DFT results

| Crystal | System | Functional | Remark | Reactive adsorption energy from the gas (negative if exothermic) [eV] |
|---|---|---|---|---|
| HCl on unterminated Si(111)-(2×2) adatom/rest-atom surface | coverage 0.65 per nm², reacted: split into Cl (on Si) and H (on Si), 1 Cl-H bond opened | rev-vdW-DF2//r²SCAN+rVV10 | the same calculation in r2SCAN+rVV10 missed its lab check; other products may be lower | -2.42 |
| Sn(NMe2)4 adsorbed on α-cristobalite SiO2(101) with 2.4 OSiMe3 and 2.4 OH per nm² | coverage 0.61 per nm², reacted: split into SnC4H12N2 (unbound), C2H6N (on Si) and C3H9N (with CH3 from the surface, unbound), 2 Sn-N bonds opened | rev-vdW-DF2//r²SCAN+rVV10 | not checked against measurements; one of several forms of this termination; other products may be lower | -1.58 |
| F2 adsorbed on hydroxylated m-HfO2(-111), 2.3 terminal + 2.3 bridging OH nm⁻² | coverage 0.76 per nm², reacted: split into 2 × F (on Hf), 1 F-F bond opened | RPBE-D3//r²SCAN+rVV10 | not checked against measurements; other products may be lower | -3.91 |
| O2 adsorbed on germanium (100)-(2×1) terminated with one H per dimer atom | coverage 0.78 per nm², reacted: 2 of its O on 1 Ge, inserted into a surface bond, and in the surface 1 Ge-Ge bond opened | rev-vdW-DF2//r²SCAN+rVV10 | not checked against measurements; other products may be lower | -1.38 |
| WCl6 on bare alpha-Al2O3(0001) | coverage 0.73 per nm², reacted: split into WOCl5 (with O from the surface, on Al) and Cl (on Al), 1 W-Cl bond opened | HSE06-D3//r²SCAN+rVV10 | not checked against measurements; other products may be lower | -3.54 |